orthorhombic Al2SrSiO3N2 (No. 19) by HSE => calculated VBM–CBM gap 5.29 eV
monoclinic BeCs2O2 (No. 14) by r²SCAN => net magnetization 0.00 μB per atom
C40 VSi2 by r2SCAN+rVV10 => enthalpy of formation -0.49 eV per atom; vs experiment: formation enthalpy = -30 kcal/mol (298 K)
trigonal SnLi2Cl6 (No. 162) by r2SCAN+rVV10 => net magnetization 0.00 μB per atom